{"formula": "C11b MoSi2(110) / 4 atomic planes of bcc W(110) / C11b MoSi2(110) junction", "case": "layers named in order from the bottom, domain matching 4:10:4 in surface cells, strain within 0.7%, close-packed rows offset in azimuth by 4° then 4° relative to the preceding layer", "xc": "DFT-r2SCAN", "remark": "an idealized interface", "net Bader charge per area of the lower MoSi2 [e/nm²]": -1.4, "net Bader charge per area of the W [e/nm²]": 2.9, "net Bader charge per area of the upper MoSi2 [e/nm²]": -1.4}